{"compound": "orthorhombic LaZnGa₄", "space_group": "No. 63", "method": "r2SCAN", "volume [Å3/atom]": 19.7}
{"compound": "tetragonal Ag₂PbSeS", "space_group": "No. 108", "method": "r2SCAN+rVV10", "volume [Å3/atom]": 24.0}
{"compound": "Nb2Pd3", "space_group": "I4/mmm", "method": "r2SCAN", "volume [Å3/atom]": 15.9}
{"compound": "monoclinic Na₂CeCrSe₄", "space_group": "No. 10", "method": "r2SCAN", "volume [Å3/atom]": 24.4}